With transition-state theory on r2SCAN+rVV10, we obtain for the reaction [I]* + Hf(NMe2)4 → NMe2* + [I]Hf(NMe2)3 (Hf(NMe2)4 = tetrakis(dimethylamido)hafnium) at a full inhibitor layer of iodoethane (bound by EtI → C2H4* + I* + ½ H2; 2.7 per nm²) on bare W(110) (1.48 nm² cell, gas at 10 Pa) (remark: not checked against measurements; an unconfirmed saddle; with estimated vibrations) a log10 of the prefactor of the reaction from the adsorbed state in s⁻¹ (250 °C) of 8.5 and a log10 of the rate constant of the reaction from the adsorbed state in s⁻¹ (250 °C) of -5.8.

With transition-state theory on r2SCAN+rVV10, we obtain for the reaction Ru(tmm)(CO)3 → Ru(tmm)(CO)2* + CO* (Ru(tmm)(CO)3 = tricarbonyl(trimethylenemethane)ruthenium) at a full inhibitor layer of ethanol (bound by EtOH → C2H5O* + ½ H2; 5.7 per nm²) on bare Ru(0001) (1.57 nm² cell, gas at 10 Pa) (remark: not checked against measurements; from a constrained structure, not a true saddle; the inhibitors move aside, over an unknown barrier; the top may be a constrained point on the way into the layer; with estimated vibrations) a log10 of the prefactor of the reaction from the adsorbed state in s⁻¹ (250 °C) of 12.8 and a log10 of the rate constant of the reaction from the adsorbed state in s⁻¹ (250 °C) of -6.6.